First-principles data

* wurtzite aluminum nitride, C_N-Y_Al, charge 0, spin 1/2, about C3v symmetry, nucleus: N with 4 Al at 1.92 to 1.95 Å and 1 Y at 2.98 Å, 5.2 Å from the atom with the most spin: r²SCAN on HSE06 geometries C_Q(¹⁴N) 0.39 MHz, spin density integrated over the atom's Voronoi cell 0.007 electrons